| Compound | System | Functional | Remark | Result |
|---|---|---|---|---|
| gas-phase abstraction Ir(MeCp)(cod) + OH → Ir(cyclo[C(CH2)CHCHCHCH])(cod) + H2O | cod: 1,5-cyclooctadiene | ωB97M-V//ωB97X-D3(BJ) | this method missed its lab check on activation energies | H(TS) − H(separated reactants) at 298 K on the doublet (S = 1/2) surface -15.1 kJ mol⁻¹ |
| gas-phase reaction Zr(iPr)(NMe2)3 → ZrH(NMe2)3 + propene | - | r2SCAN-D4//PBE0-D3(BJ) | not checked against measurements | ΔH‡ (298 K), one step 118.7 kJ mol⁻¹ |
| silylation channel of the gas-phase HfF4 + Si2H6 reaction leading to Hf(SiH3)F3 + SiH3F | - | ωB97M-V//ωB97X-D3(BJ) | not checked against measurements | enthalpy of the singlet transition state relative to the separated reactants at 298 K 132.3 kJ mol⁻¹ |
| the gas-phase reaction HfCp(NMe2)3 + NH3 → Hf(NH2)(NMe2)3 + CpH | - | ωB97M-V//PBE0-D3(BJ) | not checked against measurements; the barrier from the reactants' complex may be much higher | ΔH^‡ at 298 K for one step, referenced to isolated reactants 128.9 kJ mol⁻¹; Δ‡G (one step, 298 K, 1 bar, from separated reactants) 173 kJ mol⁻¹; Δ‡G (one step, 500 K, 1 bar, from separated reactants) 204 kJ mol⁻¹; Δ‡G (one step, 700 K, 1 bar, from separated reactants) 235 kJ mol⁻¹ |
| gas-phase reaction GaH3 → GaH + H2 | - | CCSD(T)//PBE0-D3(BJ) | not checked against measurements | ΔH‡ (298 K), one step 229.8 kJ mol⁻¹ |
| gas-phase reaction Ru(chd)(CO)2 + SiH3NHSiH3 → RuH(N(SiH3)2)(chd)(CO)2 | second reactant: a molecular model of an imide bridge; surface modeled: silicon nitride; chd: 1,3-cyclohexadiene | ωB97M-V//ωB97X-D3(BJ) | not checked against measurements; part of the path wasn't followed, so the barrier may be higher | enthalpy of the singlet transition state relative to the separated reactants at 298 K 51.4 kJ mol⁻¹ |
| the gas-phase ligand exchange HfF4 + SiH2Cl2 → HfClF3 + SiH2ClF | - | PW6B95-D3(BJ)//ωB97X-D3(BJ) | not checked against measurements | enthalpy of the singlet transition state relative to the separated reactants at 298 K 23.9 kJ mol⁻¹ |
| gas-phase reaction Ru(dmpd)2 + Si(OH)4 → Ru(OSi(OH)3)(dmpd) + Hdmpd | second reactant: a molecular model of a silanol, in a model with no Si-H; surface modeled: silica; Hdmpd: 2,4-dimethyl-1,3-pentadiene, dmpd: 2,4-dimethylpentadienyl | ωB97M-V//ωB97X-D3(BJ) | not checked against measurements; the saddle lies below the separated products; part of the path wasn't followed, so the barrier may be higher | enthalpy of the singlet transition state relative to the separated reactants at 298 K 56.6 kJ mol⁻¹ |
| reaction MoCl4(g) + SiH3N(CH3)2(g) → Mo(N(CH3)2)Cl3(g) + SiH3Cl(g) (ligand exchange) | - | PBE0-D3(BJ)//ωB97X-D3(BJ) | not checked against measurements | 298 K activation enthalpy for the triplet channel measured from the separated-reactant asymptote -15.2 kJ mol⁻¹ |
| gas-phase reaction AlF3 + H2S → AlF2(SH) + HF | - | CCSD(T)//PBE0-D3(BJ) | not checked against measurements; the saddle lies below the separated products; the barrier from the reactants' complex may be much higher | ΔH^‡ at 298 K for one step, referenced to isolated reactants 9.3 kJ mol⁻¹ |
| gas-phase reaction Co(MeCp)(C2H4)2 + NH3 → Co(NH2)(C2H4)2 + MeCpH | - | ωB97M-V//PBE0-D3(BJ) | not checked against measurements; spin-contaminated; the products need a change of spin; the barrier from the reactants' complex may be much higher | ΔH^‡ at 298 K for one step, referenced to isolated reactants 186.3 kJ mol⁻¹; Δ‡G (one step, 298 K, 1 bar, from separated reactants) 223 kJ mol⁻¹; Δ‡G (one step, 500 K, 1 bar, from separated reactants) 249 kJ mol⁻¹; Δ‡G (one step, 700 K, 1 bar, from separated reactants) 274 kJ mol⁻¹ |
| the gas-phase reaction SnBr4 + H2S → SnBr3(SH) + HBr | - | r2SCAN-D4//PBE0-D3(BJ) | not checked against measurements; the barrier from the reactants' complex may be much higher | ΔH^‡ at 298 K for one step, referenced to isolated reactants 61.8 kJ mol⁻¹ |
| the gas-phase reaction AlMeCl2 + HF → AlMeFCl + HCl | - | PBE0-D3(BJ) | not checked against measurements; the saddle lies below the separated products; the reactants first form a complex; the barrier from the reactants' complex may be much higher | ΔH^‡ at 298 K for one step, referenced to isolated reactants -42.4 kJ mol⁻¹; activation entropy at 298 K and 1 bar for a single step, relative to separated reactants -137 J/(mol K) |
| the gas-phase reaction CoI2 + SiH4 → CoHI + SiH3I | - | ωB97M-V//PBE0-D3(BJ) | not checked against measurements; the saddle lies below the separated products; spin-orbit coupling is treated only roughly; oxidative addition wasn't searched | ΔH^‡ at 298 K for one step, referenced to isolated reactants 81.7 kJ mol⁻¹; Δ‡G (one step, 298 K, 1 bar, from separated reactants) 116 kJ mol⁻¹; Δ‡G (one step, 500 K, 1 bar, from separated reactants) 140 kJ mol⁻¹; Δ‡G (one step, 700 K, 1 bar, from separated reactants) 165 kJ mol⁻¹ |
| the gas-phase reaction SbI3 + NH3 → SbI2(NH2) + HI | - | ωB97M-V | not checked against measurements; the saddle lies below the separated products; the barrier from the reactants' complex may be much higher | ΔH^‡ at 298 K for one step, referenced to isolated reactants 71.1 kJ mol⁻¹; Δ‡G (one step, 298 K, 1 bar, from separated reactants) 112 kJ mol⁻¹; Δ‡G (one step, 500 K, 1 bar, from separated reactants) 141 kJ mol⁻¹; Δ‡G (one step, 700 K, 1 bar, from separated reactants) 169 kJ mol⁻¹; activation entropy at 298 K and 1 bar for a single step, relative to separated reactants -137 J/(mol K) |
| the gas-phase reaction AlH2(iPr-amd) → AlH2(CH3) + CH3CH(CH3)NC(CH3)NCHCH3 | iPr-amd: N,N'-diisopropylacetamidinate | r2SCAN+rVV10//PBE0-D3(BJ) | the same calculation in ωB97M-V missed its lab check on main-group barriers; the saddle lies below the separated products; a bond opens before this saddle, over an unknown barrier | enthalpy of activation at 298 K for a single step 205.6 kJ mol⁻¹ |
| gas-phase reaction between WOF4 and HI yielding the addition product W(OH)F4I | - | CCSD(T)//ωB97X-D3(BJ) | not checked against measurements; its basis overbinds saddles with such heavy atoms, so the barrier is probably too low | enthalpy of the singlet transition state relative to the separated reactants at 298 K 99.4 kJ mol⁻¹ |
| gas-phase reaction Al(Me-amd)3 + H2O → Al(OH)(Me-amd)2 + HMe-amd | Me-amd: N,N'-dimethylacetamidinato | ωB97M(2)//PBE0-D3(BJ) | not checked against measurements; the saddle lies below the separated products; the reactants first form a complex; the barrier from the reactants' complex may be much higher | ΔH^‡ at 298 K for one step, referenced to isolated reactants -25.2 kJ mol⁻¹ |
| gas-phase reaction Hf(OiPr)4 → HfH(OiPr)3 + Me2CO | - | PBE0-D3(BJ) | not checked against measurements; the saddle lies below the separated products | ΔH‡ (298 K), one step 184.0 kJ mol⁻¹; molar entropy of activation for one step at 298 K and 1 bar -19 J/(mol K) |
| SiCl4 + Al(CH3)3 → SiCl3CH3 + Al(CH3)2Cl (gas-phase ligand exchange) | - | ωB97M-V//ωB97X-D3(BJ) | not checked against measurements | enthalpy of the singlet transition state relative to the separated reactants at 298 K 71.3 kJ mol⁻¹ |
| the gas-phase silylation TiCl4 + SiH4 → Ti(SiH3)Cl3 + HCl | - | ωB97M-V//ωB97X-D3(BJ) | not checked against measurements | enthalpy of the singlet transition state relative to the separated reactants at 298 K 190.2 kJ mol⁻¹ |
| gas-phase reaction IrF5 + NH3 → IrF4(NH2) + HF | - | PBE0-D3(BJ) | not checked against measurements; the reactants first form a complex; the products need a change of spin; the barrier from the reactants' complex may be much higher | ΔH^‡ at 298 K for one step, referenced to isolated reactants -118.1 kJ mol⁻¹; activation entropy at 298 K and 1 bar for a single step, relative to separated reactants -165 J/(mol K) |
| gas-phase reaction Al(CH3CH(CH2)CH3)2(Me-amd) → Al(CH3NC(CH2)NCH3)(CH3CH(CH2)CH3) + CH3CH(CH3)CH3 | Me-amd: N,N'-dimethylacetamidinate | r2SCAN+rVV10//PBE0-D3(BJ) | the same calculation in ωB97M-V missed its lab check on main-group barriers | enthalpy of activation at 298 K for a single step 228.4 kJ mol⁻¹ |
| gas-phase reaction Ru(cyclo[CHCHCHCHN])(EtCp) + SiH(NH2)3 → RuH(EtCp) + Si(NH2)3(cyclo[NCHCHCHCH]) | second reactant: a molecular model of a hydride on nitride; surface modeled: silicon nitride | PW6B95-D3(BJ)//ωB97X-D3(BJ) | not checked against measurements; the saddle lies below the separated products; another of the model's groups binds in the highest saddle, which may lie too low | enthalpy of the singlet transition state relative to the separated reactants at 298 K 58.2 kJ mol⁻¹ |